Calculated properties

3R-stacked bilayer WS2 (AbA BcB), with +2% biaxial strain applied, stacking notation starts at the bottom, capitals mark anions
functional: HSE06 on r²SCAN+rVV10 geometries
remark: not checked against measurements
valence band splitting at the K point (top two bands): 59 meV
mean on-site electrostatic potential of the top layer with respect to that of the bottom layer: -53.1 mV